With DFT-r2SCAN, we obtain for CePd2Al5 (Immm) a density of 5.52 g/cm³, an energy above competing phases of 11 meV/atom, a cohesive energy of 4.49 eV/atom and a states at Fermi level of 0.32 per eV per atom.
Calculations on Li5Fe4MoO10 (C2/m) with r2SCAN+U yield a net moment of 0.85 μB/atom.
Calculations on VBO4 (I41/amd) with a learned potential, quasi-harmonic to first order, on a structure that the potential relaxed and DFT didn't yield a mean linear thermal expansion at 300 K by a learned potential of 4.0 10⁻⁶/K, a mean linear thermal expansion from 300 to 1000 K by a learned potential of 6.0 10⁻⁶/K, a mean Grüneisen parameter at 300 K by a learned potential of 1.05, a thermal pressure coefficient at 300 K by a learned potential of 3.20 MPa/K, a thermal expansion along a at 300 K by a learned potential of 4.6 10⁻⁶/K and a thermal expansion along b at 300 K by a learned potential of 4.6 10⁻⁶/K.
With r2SCAN+rVV10, we obtain for FrCs2AgAt4 (I-42m) a volume of 48.3 Å³/atom.